Computed values

SiC (silicon carbide) (P63mc), Ta replacing Si at the C-core Frank partial of vacancy type, 4H polytype, Burgers vector 1/4[0001], line along ⟨11-20⟩, fault plane (0001), lowest core structure found, one defect per 12.3 Å of line | HSE06 on r2SCAN geometries (remark: the same calculation in r2SCAN missed its lab check in Si) | binding energy to the dislocation (positive if they attract, Fermi level 0.74 eV above the valence band) 1.96 eV | binding energy to the dislocation (positive if they attract, Fermi level 2.27 eV above the valence band) 2.47 eV